| crystal | space group | system | method | remark | electron effective mass [electron masses] |
|---|---|---|---|---|---|
| Na2PbO2 | C2/c | - | DFT-r2SCAN | - | 0.70 |
| ZrSi7C8 | P3m1 | - | DFT-PBE | - | 0.96 |
| Ge2N2O | Cmc2_1 | biaxially strained by -3% in the (010) plane | DFT-PBE | - | 0.33 |
| zinc silicate | I-42d | biaxially strained by -1.5% in the (001) plane | mBJ | - | 0.43 |
| Ga4SeS3 | P3m1 | biaxially strained by +0.5% in the (0001) plane | r²SCAN+D3(BJ) | - | 0.53 |
| geikielite (magnesium titanate) | R-3 | uniaxial strain ∥ [11-20]: -2% | DFT-PBE | doubtful: the k-points may have missed a band edge, or a crossing of bands | 3.32 |
| La3Si2N3O4 | Immm | (001) plane strained biaxially by +2.25%, remaining dimensions unchanged | vdW-DF-cx | - | 0.52 |
| NaCuTaNbO6 | R3 | - | r²SCAN+rVV10 | - | 0.96 |